Simulation summary

Formula & Symmetry & Case & Method & Theoretical width of the largest electronic gap close to E$_{F}$ [eV] & Theoretical electronic gap between occupied and empty levels [eV] \\
\hline
Ba$_{2}$Pd$_{4}$SbS$_{7}$ & Cm, no. 8 & close pair & HISS & 0.654 & 0.654 \\